Computed values

R-3m CaGa2As2(20-25) on Fd-3m Ge(111); r²SCAN+rVV10; work of separation 1.45 J m-2; shortest interfacial contact distance 2.42 Å; interfacial dipole -0.801 eV
Pt (110) (Fm-3m) on BaSrTi2O6 (100) (I4mm) [perovskite (110)], fit 2; r²SCAN+rVV10; shortest interfacial contact distance 1.98 Å; interfacial dipole 1.09 eV
junction between Ga0.75In0.25N and Ga0.625Al0.375N, (10−10) orientation, at the in-plane lattice constant of ZnO; HSE06+SOC (remark: this method failed a lab check: barrier for holes); barrier height for holes going from Ga0.75In0.25N to Ga0.625Al0.375N 0.324 eV
AuI (001) (P42/ncm) on InP (100) (F-43m); r²SCAN+rVV10 with HSE06 band edges; barrier height for holes going from AuI to InP -0.821 eV; barrier height for electrons going from InP to AuI -0.101 eV
Nd2O3 (01-11) (P-3m1) on PtF4 (110) (Fdd2); r²SCAN+rVV10; work of separation 1.78 J m-2; shortest interfacial contact distance 1.95 Å; interfacial dipole -2.05 eV
a-Ga0.7Al0.3O1.5 on a 4H-SiC substrate; r²SCAN with hybrid band edges (remark: a learned potential made the glass; this method failed a lab check: barrier for electrons); ΔEc (Ga0.7Al0.3O1.5 relative to 4H-SiC) -0.506 eV
MoSi2 (101) (I4/mmm) on CaCN2 (01-12) (R-3m); r²SCAN+rVV10; shortest interfacial contact distance 1.84 Å; interfacial dipole 2.49 eV
Bi(0001) on Al2O3(0001) (corundum structure); r²SCAN+rVV10 (remark: this method failed a lab check: a work of adhesion's change between two substrates); work of separation 0.440 J m-2; interfacial work of adhesion (bounded above by 2γ of the metal) 0.443 J m-2